DFT results

1. ilmenite-type zinc metatitanate [R-3], rhenium at the titanium position, 1 of 8 replaced: r2SCAN+D3(BJ) total spin magnetic moment of the cell 3 μ_B